DFT results

| compound | space group | case | method | remark | result |
|---|---|---|---|---|---|
| Mg4NbPd5 | P4/mmm | (101) surface, 8.7 Å film | DFT (r2SCAN) | - | DOS near EF (about ±0.2 eV) 0.486 states/eV per atom |
| LaAg4Al2 | I4/mmm | (100) facet, 3.5 Å film | DFT-PBEsol | doubtful | DOS near EF (about ±0.2 eV) 0.577 states/eV per atom |
| Ta5Au | Cmmm | (100) facet, 3.4 Å film | r2SCAN+SOC | doubtful | DOS near EF (about ±0.2 eV) 1.074 states/eV per atom |
| BaCa2Au2 | I4/mmm | (100) facet, 9.6 Å film | r2SCAN+SOC | doubtful | DOS near EF (about ±0.2 eV) 0.693 states/eV per atom |
| LiYbO2 | - | (001) surface slab, about 7 Å thick | hybrid DFT (HSE06) | - | DOS near EF (about ±0.2 eV) 0.496 states/eV per atom |
| Ti2VMoC4 | R3m | (11-20) surface, 7.5 Å film | hybrid DFT (HSE06) | - | DOS near EF (about ±0.2 eV) 0.243 states/eV per atom |
| Hf2MnRh | P4/mmm | (110) facet, 6.7 Å film | DFT-PBEsol | - | DOS near EF (about ±0.2 eV) 0.948 states/eV per atom; spin polarization around the Fermi energy -46.74 %; maximum atom-resolved spin moment 2.119 μB |
| NbPt6Ni2 | C2/m | - | DFT-PBEsol | - | DOS near EF (about ±0.2 eV) 0.960 states/eV per atom |